## TaN(001)/a-HfO2/TaN(001) stack with 4.8 extra O atoms per nm², Ta atom (bonded to 1 O at 2.07 Å, 5 N at 2.16 to 2.33 Å and 1 Ta at 2.84 Å; bonded to the added O; 1.7 Å into the electrode from the electrode's outer plane) at interstitial O (3.2 Å into the electrode from the electrode's outer plane) in a stack
LAK ΔSCF on r2SCAN geometries results
remark: atoms' shifts narrowly missed their lab check; one small model of the interface; the stack has a lower, rebuilt form; includes a wider rearrangement of the stack
Ta 4f CLS vs. the same atom with the defect absent: -0.79 eV

## monoclinic ZrO2 in P21/c, #14, Zr-site Ge complexed with Zr-site Ta, charge -1, atom: Ta with 7 O at 1.96 to 2.27 Å, part of the defect
r2SCAN ΔSCF results
remark: such values missed their lab check, which had only other elements; the frozen core may make Ta's shifts 10 to 20% too large
Ta 4f BE shift referenced to the tantalum-on-zirconium defect with charge +1: -0.73 eV
initial-state contribution to the Ta 4f core-level shift relative to substitutional Ta on the Zr site in charge state +1: -0.54 eV
core-hole screening contribution to the Ta 4f binding-energy shift with respect to substitutional Ta_Zr with charge +1: -0.19 eV

## baddeleyite-type HfO2, Hf-site Ta complexed with a H interstitial, charge 0, atom: Ta with 1 H at 1.73 Å and 7 O at 1.97 to 2.29 Å, part of the defect
PBEsol ΔSCF on r2SCAN geometries results
remark: such values missed their lab check, which had only other elements; the frozen core may make Ta's shifts 10 to 20% too large
Ta 4f BE shift referenced to the tantalum-on-hafnium defect with charge +1: -1.08 eV

## 2H-MoS2 in P63/mmc, #194, S-site Cl complexed with Mo-site Ta, 2H polytype, at the measured lattice, charge 0, atom: Ta with 5 S at 2.42 to 2.43 Å and 1 Cl at 2.50 Å, part of the defect
HSE06 ΔSCF on r2SCAN geometries results
remark: such values missed their lab check, which had only other elements; the frozen core may make Ta's shifts 10 to 20% too large
Ta 4f BE shift referenced to the tantalum-on-molybdenum defect with charge -1: 0.70 eV

## HfZrO4 in Pc, Ta on Hf's site next to a vacancy of O, polar orthorhombic phase, Hf and Zr in alternate (001) planes, charge -3, on the O site with 2 Zr at 2.04 to 2.16 Å and 1 Hf at 2.13 Å, atom: Ta with 5 O at 2.07 to 2.49 Å and 1 Zr at 2.79 Å, part of the defect
HSE06 ΔSCF on r2SCAN geometries results
remark: such values missed their lab check, which had only other elements; the frozen core may make Ta's shifts 10 to 20% too large
Ta 4f BE shift referenced to the tantalum-on-hafnium defect with charge +1: -5.04 eV